## wurtzite aluminum nitride (space group P63mc), (Hf_Al–V_Al) defect complex, charge -1, spin 1/2, about C1 symmetry, nucleus: N with 4 Al at 1.88 to 1.90 Å, 2.89 Å from the atom with the most spin
DD-PBE0 on HSE06 geometries results
isotropic ¹⁴N hyperfine coupling a: 4.17 MHz
axial ¹⁴N hyperfine coupling b (A∥ = a + 2b): 1.95 MHz
quadrupole coupling eQVzz/h of ¹⁴N: -0.05 MHz
net spin on the atom (in its Voronoi cell): 0.033 electrons

## hexagonal boron nitride, (Mg_B–H_i) defect complex, at the measured lattice, charge -1, spin 1/2, about Cs symmetry, nucleus: N with 3 B at 1.43 to 1.48 Å, 1.48 Å from the atom with the most spin, mean of 2 alike
r2SCAN on HSE06 geometries results
remark: this charge is never the stable one; in a test radical the isotropic part was over 25% off the all-electron value
isotropic ¹⁴N hyperfine coupling a: 12.5 MHz
axial ¹⁴N hyperfine coupling b (A∥ = a + 2b): 2.00 MHz